Simulation summary

According to PET-MAD-S 1.6 (machine-learned potential), RbBi2Br7 in #2 has a mean atomic volume of 36.7 Å^3/atom.

According to PBEsol, MnFe7 in P4/mmm has a near-Fermi-level density of states (DOS, window half-width ≈ 0.4 eV) of 1.046 states/eV per atom, a near-E_F spin polarization of 40.90 % and a maximum atom-resolved spin moment of 2.288 Bohr magnetons.

According to HSE06, the point defect V(F)^0 (site 2 of 2) in Rb2PdAgF6 in #139 (30-atom simulation cell) (remark: doubtful: the run may have ended in a false, metastable or unconverged electronic or spin state) has a near-Fermi-level density of states (DOS, window half-width ≈ 0.4 eV) of 0.141 states/eV per atom.

At the HSE06 level, the point defect Mo(V) in Sc2VRh5B2 in #127 (1/4 substitution) (remark: doubtful) shows a substitutional energy of 1.82 eV.